formula & symmetry & case & method & remark & formation energy [eV] \\
\hline
Bi6AuPd & R-3 & neutral antisite Au on the Pd sublattice (Au_Pd), vs. pure elements, 32 atoms/cell & WC & doubtful: it includes the strain energy of another functional's geometry & 0.62 \\